DFT results

## gas-phase reaction CoOF⁻ → CoO + F⁻
ωB97M-V//ωB97X-D3(BJ) results
remark: not checked against measurements
energy of dissociation at 0 K: 4.36 eV

## gas-phase dissociation Mo(allyl)2⁺ → Mo(allyl)⁺ + allyl
ωB97M-V//ωB97X-D3(BJ) results
remark: not checked against measurements
energy of dissociation at 0 K: 2.92 eV

## gas-phase dissociation MoEt⁺ (rearranged) → Mo + C2H5⁺
ωB97M-V//ωB97X-D3(BJ) results
remark: not checked against measurements
energy of dissociation at 0 K: 3.32 eV

## gas-phase reaction SiO2⁻ → SiO⁻ + O
ωB97M-V//ωB97X-D3(BJ) results
remark: not checked against measurements
energy of dissociation at 0 K: 6.25 eV

## the gas-phase dissociation AlCl(NMe2)⁻ → AlCl⁻ + NMe2
ωB97M-V//ωB97X-D3(BJ) results
remark: not checked against measurements
energy of dissociation at 0 K: 3.54 eV

## gas-phase dissociation Ta(NtBu)H2⁺ → TaH2 + NtBu⁺ (rearranged)
ωB97M-V//ωB97X-D3(BJ) results
remark: not checked against measurements; unsure, as CCSD(T) disagrees; a ground state's spin is unsure
energy of dissociation at 0 K: 5.31 eV

## gas-phase dissociation GeMe2(NMe2)⁺ → GeMe(NMe2) + CH3⁺
ωB97M-V//ωB97X-D3(BJ) results
remark: not checked against measurements
energy of dissociation at 0 K: 5.48 eV

## gas-phase dissociation SiH2MeCl⁻ → SiH2Cl + CH3⁻
ωB97M-V//ωB97X-D3(BJ) results
remark: not checked against measurements; the ion is at best metastable
energy of dissociation at 0 K: 3.29 eV

## reaction ZrOI2⁺(g) → ZrOI⁺(g) + I(g)
ωB97M-V//ωB97X-D3(BJ) results
remark: not checked against measurements; includes a large, rough spin-orbit shift
energy of dissociation at 0 K: 1.43 eV

## gas-phase reaction TaH3⁻ → TaH2 + H⁻
ωB97M-V//ωB97X-D3(BJ) results
remark: not checked against measurements; a ground state's spin is unsure
energy of dissociation at 0 K: 3.30 eV

## gas-phase dissociation ZnEt(OEt)⁺ → ZnEt⁺ + OEt
ωB97M-V//ωB97X-D3(BJ) results
remark: not checked against measurements; a structure keeps a stray imaginary mode
energy of dissociation at 0 K: 1.81 eV

## reaction LaCl2I⁺(g) → LaCl2⁺(g) + I(g)
ωB97M-V//ωB97X-D3(BJ) results
remark: not checked against measurements; includes a large, rough spin-orbit shift
energy of dissociation at 0 K: 0.64 eV

## reaction WCl5(OH)⁺(g) → WCl4(OH)⁺(g) + Cl(g)
ωB97M-V//ωB97X-D3(BJ) results
remark: not checked against measurements
energy of dissociation at 0 K: 0.54 eV

## C2H4 elimination from gaseous Mo(C2H4)(CO)⁺ yielding Mo(CO)⁺
ωB97M-V//ωB97X-D3(BJ) results
remark: not checked against measurements; a ground state's spin is unsure
energy of dissociation at 0 K: 1.39 eV

## gas-phase dissociation InF3(C2H4)⁻ → InF2(C2H4)⁻ (as loosely held pieces) + F
ωB97M-V//ωB97X-D3(BJ) results
remark: not checked against measurements
energy of dissociation at 0 K: 3.55 eV

## reaction SnF3Cl⁺(g) → SnF3⁺(g) + Cl(g)
ωB97M-V//ωB97X-D3(BJ) results
remark: not checked against measurements
energy of dissociation at 0 K: 1.24 eV

## reaction WF5⁺(g) → WF4⁺(g) + F(g)
ωB97M-V//ωB97X-D3(BJ) results
remark: not checked against measurements
energy of dissociation at 0 K: 4.47 eV

## gas-phase dissociation GeMe3Cl⁻ (in loosely held pieces) → GeMe2Cl⁻ + CH3
ωB97M-V//ωB97X-D3(BJ) results
remark: not checked against measurements; the ion is at best metastable; a dipole-bound anion wouldn't show in this basis
energy of dissociation at 0 K: 0.94 eV

## gas-phase dissociation PhOMe⁺ → Ph⁺ + OCH3, parent molecule: anisole
ωB97M-V//ωB97X-D3(BJ) results
remark: not checked against measurements
energy of dissociation at 0 K: 4.31 eV

## the gas-phase dissociation SnF4(NH3)⁻ → SnF3(NH3) + F⁻
ωB97M-V//ωB97X-D3(BJ) results
remark: not checked against measurements
energy of dissociation at 0 K: 2.90 eV

## the gas-phase dissociation MoOClI⁺ → MoOI + Cl⁺
ωB97M-V//ωB97X-D3(BJ) results
remark: not checked against measurements
energy of dissociation at 0 K: 8.35 eV

## Pd⁺ + I dissociation channel of isolated PdI⁺
ωB97M-V//ωB97X-D3(BJ) results
remark: not checked against measurements; includes a large, rough spin-orbit shift; a ground state's spin is unsure
energy of dissociation at 0 K: 1.52 eV

## gas-phase dissociation HfCp(NMe2)2⁻ → Hf(NMe2)2 + Cp⁻
ωB97M-V//ωB97X-D3(BJ) results
remark: not checked against measurements; more diffuse functions might bind the anion more; the ion is at best metastable
energy of dissociation at 0 K: 2.37 eV

## CO elimination from gaseous Ni(CO)3(PF3)⁺ yielding Ni(CO)2(PF3)⁺
ωB97M-V//ωB97X-D3(BJ) results
remark: not checked against measurements; far from the other functionals; the double hybrid and the other functionals disagree
energy of dissociation at 0 K: 0.83 eV